Computed values

We ran r²SCAN+rVV10 on LiPuI3 (space group P21/m) and found that its volume per atom is 36.4 Å3/atom.
We ran r2SCAN on Ba₃Sn₃Zn (space group C2/m) and found that its volume per atom is 35.2 Å3/atom.